First-principles data

Within HSEsol, a vacancy–carbon defect pair (VAl–CAl) in sapphire (Al2O3) (ground-state configuration in each charge state) (remark: the supercell may bias an open shell's anisotropy; not checked against measurements) is found to have a lowest principal value of the elastic dipole (positive if it expands the crystal) (charge -1, Fermi level at the valence band top) of 2.8 eV, a middle principal value of the elastic dipole (positive if it expands the crystal) (charge -1, Fermi level at the valence band top) of 7.8 eV and a highest principal value of the elastic dipole (positive if it expands the crystal) (charge -1, Fermi level at the valence band top) of 12.9 eV.
A titanium–calcium defect pair (TiAl–CaAl) in AlN (ground-state configuration in each charge state) was studied in r²SCAN (remark: not checked against measurements), where its lowest principal value of the elastic dipole (positive if it expands the crystal) (charge +1, Fermi level at the valence band top) equals 17.4 eV, its middle principal value of the elastic dipole (positive if it expands the crystal) (charge +1, Fermi level at the valence band top) equals 19.4 eV and its highest principal value of the elastic dipole (positive if it expands the crystal) (charge +1, Fermi level at the valence band top) equals 21.2 eV.